Computed values

Compound	System	Method	Remark	Result
the reaction SiClN(CH3)2* → N(CH3)2* + SiCl* on Si-terminated tetragonal MoSi2(112)	-	RPBE//rev-vdW-DF2	not checked against measurements; the surface itself rearranges	surface reaction energy ΔE, each adsorbate in its own cell -0.23 eV
regular network Hf-O bond near the interface of a-InGa3Zn2O8 with an a-HfO2 overlayer	1.6 Å into the amorphous HfO2 from interface 2, total charge 0, reaction: Hf-O + H2 → Hf-H + H-O	HSE06	one path at one site in one model; not checked against measurements	initial-state energy relative to the isolated neutral site and gas-phase H2 0.74 eV; energy of the transition state with respect to the neutral site plus free H2 1.59 eV; relative energy of the final state (zero: separated neutral site and H2 gas molecule) 1.24 eV